compound & symmetry & method & formation energy per atom [eV per atom] \\
\hline
MgTi$_2$B$_6$ & P6/mmm, no. 191 & r2SCAN+SOC & -0.76 \\
Ba4PbO5 & I4 & DFT (r2SCAN) & -2.46 \\